DFT results

formula; symmetry; case; method; dNN(Sb–Se) at q = 0 [angstrom]; off-center displacement of Sb (charge state 0) [angstrom]
cubic ordered Mg0.125Zn0.875Se; F-43m; substitutional antimony impurity at the magnesium site, alloy with an ordered atomic arrangement; r²SCAN; 2.73; 0.89